Formula; System; Method; Remark; Result
gallium zinc oxide (amorphous, 2 Ga per 1 Zn); "Ga atom (bonded to 4 O; 2.77 Å from the defect) at an O vacancy (charge 0; the missing O was bonded to 3 Ga; nearest metals Ga at 1.6 Å, Ga at 1.7 Å, Ga at 2.4 Å, Ga at 2.8 Å and Zn at 3.1 Å)"; HSE06 on r2SCAN geometries; "such values missed their lab check; a learned potential made the glass; includes a lasting rearrangement of the glass"; quadrupole coupling C_Q of ⁷¹Ga 24.5 MHz
amorphous-phase InGaZnO4; Ga atom (bonded to 4 O at 1.79 to 1.90 Å), quenched sample no. 3, free of defects; HSE06 on r2SCAN geometries; "such values missed their lab check; a learned potential made the glass"; quadrupole coupling C_Q of ⁷¹Ga -14.9 MHz
amorphous InGaZnO_x (In/Ga/Zn molar ratio 2/1/1); Ga atom (bonded to 4 O at 1.82 to 1.86 Å), quenched sample no. 1, free of defects; HSE06 on r2SCAN geometries; "such values missed their lab check; a learned potential made the glass"; quadrupole coupling C_Q of ⁷¹Ga -15.6 MHz
amorphous InGaZnO_x (In/Ga/Zn molar ratio 1/2/1); "Ga atom (bonded to 4 O; 3.50 Å from the defect) at an O vacancy (charge 0; the missing O was bonded to 1 In, 2 Ga and 1 Zn; nearest metals In at 1.4 Å, Ga at 1.8 Å, Zn at 2.5 Å, Ga at 2.5 Å and Ga at 3.5 Å)"; HSE06 on r2SCAN geometries; "such values missed their lab check; a learned potential made the glass; the sign means little, as η is near 1"; quadrupole coupling C_Q of ⁷¹Ga -20.0 MHz
indium gallium oxide (amorphous, 1 In per 5 Ga); "Ga atom (bonded to 5 O; 3.69 Å from the defect) at an O vacancy holding one H (charge +1; as H on metal; the missing O was bonded to 3 Ga; nearest metals Ga at 2.0 Å, Ga at 2.2 Å, Ga at 2.7 Å, Ga at 3.0 Å and Ga at 3.3 Å)"; DFT-r2SCAN; "such values missed their lab check; a learned potential made the glass; includes a lasting rearrangement of the glass"; "quadrupole coupling C_Q of ⁷¹Ga -9.2 MHz; field-gradient asymmetry η 0.60"
amorphous-phase Ga2O3; Ga atom (bonded to 5 O at 1.82 to 2.19 Å), quenched sample no. 3, free of defects; HSE06 on r2SCAN geometries; "such values missed their lab check; a learned potential made the glass; the sign means little, as η is near 1"; quadrupole coupling C_Q of ⁷¹Ga 22.1 MHz
amorphous InGaZnO_x (In/Ga/Zn molar ratio 10/1/1); Ga atom (bonded to 5 O at 1.86 to 2.12 Å), quenched sample no. 1, free of defects; LAK on r2SCAN geometries; "such values missed their lab check; a learned potential made the glass"; quadrupole coupling C_Q of ⁷¹Ga -22.3 MHz
indium gallium oxide (amorphous, 1 In per 2 Ga); Ga atom (bonded to 4 O at 1.85 to 1.91 Å), quenched sample no. 1, free of defects; DFT-r2SCAN; "such values missed their lab check; a learned potential made the glass"; "quadrupole coupling C_Q of ⁷¹Ga 14.6 MHz; field-gradient asymmetry η 0.61"
amorphous InGaZnO_x (In/Ga/Zn molar ratio 1/3/2); Ga atom (bonded to 4 O at 1.81 to 1.85 Å), quenched sample no. 7, free of defects; HSE06 on r2SCAN geometries; "such values missed their lab check; a learned potential made the glass; the sign means little, as η is near 1"; quadrupole coupling C_Q of ⁷¹Ga -8.5 MHz
indium gallium oxide (amorphous, 3 In per 1 Ga); "Ga atom (bonded to 4 O; 3.84 Å from the defect) at an O vacancy holding one H (charge +1; as H on metal; the missing O was bonded to 4 In; nearest metals In at 2.1 Å, In at 2.2 Å, In at 2.3 Å, In at 3.0 Å and Ga at 3.3 Å)"; DFT-r2SCAN; "such values missed their lab check; a learned potential made the glass; the sign means little, as η is near 1"; "quadrupole coupling C_Q of ⁷¹Ga 18.2 MHz; field-gradient asymmetry η 0.95"
amorphous InGaZnO_x (In/Ga/Zn molar ratio 2/2/1); "Ga atom (bonded to 4 O and 1 H; to 4 O without the defect; 2.11 Å from the defect) at interstitial H (charge -1; as H on metal; nearest metals In at 2.0 Å, Ga at 2.1 Å, In at 2.2 Å, Ga at 2.6 Å and Ga at 3.0 Å)"; LAK on r2SCAN geometries; "such values missed their lab check; a learned potential made the glass; usually not the lowest form at this charge"; quadrupole coupling C_Q of ⁷¹Ga -15.8 MHz
amorphous InGaZnO_x (In/Ga/Zn molar ratio 2/1/3); "Ga atom (bonded to 4 O; 2.76 Å from the defect) at an O vacancy (charge +2; the missing O was bonded to 2 In, 1 Ga and 1 Zn; nearest metals In at 2.4 Å, In at 2.5 Å, Zn at 2.6 Å, Ga at 2.8 Å and Zn at 2.9 Å)"; LAK on r2SCAN geometries; "such values missed their lab check; a learned potential made the glass"; quadrupole coupling C_Q of ⁷¹Ga 29.8 MHz
amorphous InGaZnO_x (In/Ga/Zn molar ratio 1/1/4); "Ga atom (bonded to 4 O; 3.53 Å from the defect) at an O vacancy holding one H (charge -1; as H on metal; the missing O was bonded to 1 In and 3 Zn; nearest metals Ga at 1.5 Å, In at 1.8 Å, Zn at 2.5 Å, Zn at 2.6 Å and Zn at 3.3 Å)"; HSE06 on r2SCAN geometries; "such values missed their lab check; a learned potential made the glass; metals trap two of the electrons, and in HSE06 such forms are almost never as stable as charge +1"; quadrupole coupling C_Q of ⁷¹Ga -13.6 MHz
amorphous InGaZnO_x (In/Ga/Zn molar ratio 4/1/1); "Ga atom (bonded to 4 O; to 5 O without the defect; 2.37 Å from the defect) at an O vacancy holding two H (charge +2; as one H on metal and a hydroxyl; the missing O was bonded to 2 In, 1 Ga and 1 Zn; nearest metals In at 1.6 Å, Ga at 2.4 Å, In at 2.5 Å, Zn at 2.8 Å and In at 3.7 Å)"; HSE06 on r2SCAN geometries; "such values missed their lab check; a learned potential made the glass"; quadrupole coupling C_Q of ⁷¹Ga -11.5 MHz
gallium zinc oxide (amorphous, 5 Ga per 1 Zn); "Ga atom (with a share of the trapped electrons; neighbours O at 1.86, 1.95 and 1.96 Å; H at 1.90 Å; nearest metal Ga at 2.48 Å; 1.52 Å from the defect) at an O vacancy holding one H (charge -1; as H on metal; the missing O was bonded to 3 Ga; nearest metals Ga at 1.5 Å, Ga at 1.7 Å, Ga at 2.1 Å, Ga at 3.2 Å and Ga at 3.4 Å)"; DFT-r2SCAN; "such values missed their lab check; a learned potential made the glass; metals trap two of the electrons, and in HSE06 such forms are almost never as stable as charge +1; the sign means little, as η is near 1"; "quadrupole coupling C_Q of ⁷¹Ga 23.2 MHz; field-gradient asymmetry η 0.87"
amorphous InGaZnO_x (In/Ga/Zn molar ratio 1/1/2); "Ga atom (bonded to 4 O; 3.70 Å from the defect) at an O vacancy holding one H (charge +1; as H on metal; the missing O was bonded to 2 Ga and 1 Zn; nearest metals Ga at 1.8 Å, Ga at 2.1 Å, Ga at 3.2 Å, Zn at 3.4 Å and Zn at 3.4 Å)"; HSE06 on r2SCAN geometries; "such values missed their lab check; a learned potential made the glass; includes a lasting rearrangement of the glass"; quadrupole coupling C_Q of ⁷¹Ga 10.5 MHz
amorphous InGaZnO_x (In/Ga/Zn molar ratio 1/4/1); "Ga atom (bonded to 5 O; 3.58 Å from the defect) at interstitial H (charge -1; as H on metal; nearest metals Ga at 1.6 Å, Ga at 2.2 Å, Ga at 3.2 Å, Ga at 3.3 Å and In at 3.4 Å)"; DFT-r2SCAN; "such values missed their lab check; a learned potential made the glass; usually not the lowest form at this charge; includes a lasting rearrangement of the glass"; "quadrupole coupling C_Q of ⁷¹Ga -21.8 MHz; field-gradient asymmetry η 0.28"
amorphous InGaZnO_x (In/Ga/Zn molar ratio 3/1/1); "Ga atom (bonded to 5 O; 3.97 Å from the defect) at interstitial H (charge -1; as H on metal; nearest metals In at 1.8 Å, In at 2.2 Å, Ga at 2.9 Å, In at 3.0 Å and Zn at 3.7 Å)"; LAK on r2SCAN geometries; "such values missed their lab check; a learned potential made the glass; usually not the lowest form at this charge; includes a lasting rearrangement of the glass"; quadrupole coupling C_Q of ⁷¹Ga 15.9 MHz
amorphous In-Ga-Zn oxide (In:Ga:Zn = 3:2:1); "Ga atom (bonded to 4 O; 2.83 Å from the defect) at an O vacancy (charge 0; the missing O was bonded to 2 In and 1 Zn; nearest metals In at 1.6 Å, In at 2.3 Å, Ga at 2.8 Å, Zn at 2.9 Å and Ga at 3.4 Å)"; DFT-r2SCAN; "such values missed their lab check; a learned potential made the glass"; "quadrupole coupling C_Q of ⁷¹Ga -17.5 MHz; field-gradient asymmetry η 0.29"